Simulation summary

According to GGA-PBEsol, Cr3Cu (space group P63/mmc) has an E_f of 0.29 eV per atom.